Simulation summary

Crystal; Symmetry; Theory; Volume [Å³ per atom]
monoclinic CoNbHfGe2; #12; PBEsol; 15.4